compound & case & functional & remark & nuclear quadrupole coupling constant C_Q of ⁶⁷Zn [MHz] & EFG tensor asymmetry \\
\hline
amorphous InGaZnO4 of low density (4.75 g/cm³) & Zn atom (neighbours O at 1.97, 2.03, 2.06 and 2.16 Å; H at 1.71 Å; nearest metal In at 2.99 Å; 1.71 Å from the defect) at interstitial H (charge -1; as H on metal; nearest metals Zn at 1.7 Å, In at 1.8 Å, Zn at 2.9 Å, In at 3.2 Å and Ga at 3.3 Å) & HSE06 on r2SCAN geometries & such values missed their lab check; a learned potential made the glass; usually not the lowest form at this charge; the sign means little, as η is near 1 & -14.9 & 0.94 \\